Calculated properties

formula & space group & case & functional & remark & result \\
\hline
SnGe & P6$_{3}$mc & - & GFN1-xTB (tight binding) & - & lowest optical phonon at the zone centre (negative if imaginary) 28.05 cm⁻¹ \\
wurtzite GeC & - & - & DFT (PBE) & - & energy relative to the Cm structure -330.8 meV/atom \\
orthorhombic EuSb2S4 & Pnma, orthorhombic & - & PBE+U & - & lattice constant a 11.63 Å; lattice constant b 4.069 Å; lattice constant c 14.59 Å \\
GeO2 & Pccn & +1.5% biaxial strain in the (001) plane & r2SCAN meta-GGA & doubtful & hole mass (harmonic mean over directions) 2.698 m_e \\
Co2PtNi5 & P4/mmm & - & EAM (force field) & - & bulk modulus 189 GPa \\
ZrTiSn$_{2}$S$_{8}$ & C2/m & -3.6% biaxial strain in the (001) plane & DFT (PBEsol) & - & volume 21 Å³/atom \\
PtBi & P6$_{3}$/mmc & on the lattice of PtSn & DFT (PBEsol) & without LO-TO splitting & highest zone-center phonon frequency 199 cm-1 \\
Sb$_{4}$STe$_{5}$ & Pm & - & PBE+D3(BJ) & - & volume 30 Å³/atom \\
Li$_{7}$Mn$_{4}$CoO$_{12}$ & C2 & - & rSCAN & not the ground state; doubtful: it includes the strain energy of another functional's geometry & formation energy -2.2 eV/atom \\
SnSi$_{5}$ & Imm2 & on the lattice of GeSi5 & DFT (PBE) & - & calculated band gap 0.2 eV \\
Ga$_{2}$AlN$_{3}$ & P3m1 & -1.5% uniaxial strain along [11-20] & DFT-LDA & - & static dielectric constant 9 \\
Cu$_{2}$BrI & Pmc2$_{1}$ & - & DFT (PBE) & - & mean electron effective mass 0.15 m_e \\